Q: What does transition-state theory on HSE06-D3(BJ)//r2SCAN+rVV10 with a ωB97M-V cluster correction give for the reaction O-SiH3* + glycol → O-SiH2(OCH2CH2OH)* + H2 (co-reactant's ligand exchange; following O-H* + SiH3(NiPr2) → O-SiH3* + HNiPr2; the grafted Si is bonded to one O of the surface) on α-cristobalite SiO2(101) with 4.9 single silanols per nm² (1.63 nm² cell) (remark: r2SCAN+rVV10 missed its lab check on barriers; a higher saddle may lie on the way)?
A: The decadic logarithm of the unimolecular rate constant (s⁻¹) for reaction of the adsorbed complex at 300 °C is -1.4 and the decadic logarithm of the unimolecular rate constant (s⁻¹) for reaction of the adsorbed complex at 400 °C is 0.5.

Q: What does transition-state theory on rev-vdW-DF2//r2SCAN+rVV10 give for the reaction SnH2* → Sn* + H2(g) (elimination from an adsorbed fragment; the group's H leaves with one of its own H atoms) bridging the two atoms of one dimer (Ge and Ge) on otherwise clean Ge(001)-2×1 (2.56 nm² cell) (remark: not checked against measurements; the surface rearranged as it relaxed)?
A: The base-10 logarithm of the rate constant (s⁻¹) at 300 °C, with the start of the path as the reference state is 6.7, the base-10 logarithm of the rate constant (s⁻¹) at 400 °C, with the start of the path as the reference state is 7.6 and the base-10 logarithm of the rate constant (s⁻¹) at 500 °C, with the start of the path as the reference state is 8.3.

Q: What does transition-state theory on r2SCAN+rVV10 give for the reaction O-H* + O-Si(OH)3* → (O)2Si(OH)2* + H2O (condensation; following O-H* + SiCl4 → O-SiCl3* + HCl and then O-SiCl3* + H2O → O-SiCl2(OH)* + HCl and then O-SiCl2(OH)* + H2O → O-SiCl(OH)2* + HCl and then O-SiCl(OH)2* + H2O → O-Si(OH)3* + HCl; the grafted Si is bonded to one O of the surface) on hydroxylated α-Al₂O₃(0001) surface bearing 15.3 bridging OH per nm² (slab area 1.37 nm² per cell) (remark: not checked against measurements)?
A: The common logarithm of the barrier-crossing rate coefficient in s⁻¹ at 100 °C is -4.5, the common logarithm of the barrier-crossing rate coefficient in s⁻¹ at 200 °C is -0.8, the common logarithm of the barrier-crossing rate coefficient in s⁻¹ at 300 °C is 1.6 and the common logarithm of the barrier-crossing rate coefficient in s⁻¹ at 400 °C is 3.3.

Task: estimate the transition-state theory on HSE06-D3(BJ)//r2SCAN+rVV10 with a ωB97M-V cluster correction result for the reaction N-SiH(NMe2)2* + NH2 → N-SiH(NH2)(NMe2)* + NMe2 (ligand's substitution by a radical; following N-H* + SiH(NMe2)3 → N-SiH(NMe2)2* + HNMe2; the grafted Si is bonded to one NH of the surface) on β-Si₃N₄(0001) bearing 6.0 NH₂ groups and 6.0 NH groups per nm² (periodic surface cell, 1.50 nm²) (remark: not checked against measurements; a barrierless path may exist; an electron probably moves on adsorption; the surface has already gained unpaired spins).
Answer: log k (base 10, s⁻¹) referenced to the adsorbed state, T = 100 °C 8.0 and log k (base 10, s⁻¹) referenced to the adsorbed state, T = 200 °C 9.1